{"compound": "amorphous InGaZnO4 of low density (4.75 g/cm³)", "system": "H atom (neighbours Ga at 1.61 Å (which has 3 O), Ga at 1.91 Å (4 O); nearest O at 2.31 and 2.47 Å) at an O vacancy with one H 4.1 Å away (charge 0; as H on metal; the missing O was bonded to 1 In and 2 Ga; the metals nearest to the vacant site are In at 1.7 Å, Ga at 2.3 Å, Zn at 2.3 Å, Zn at 3.8 Å and Ga at 3.8 Å)", "method": "HSE06 on r²SCAN geometries", "remark": "a learned potential made the glass; this form is never the stable one in HSE06", "local s spin magnetization inside the PAW sphere [electrons]": 0.003}